1. Ta2CS [R-3m], (11-20) surface, 14.6 Å film: PBEsol work function 4.01 eV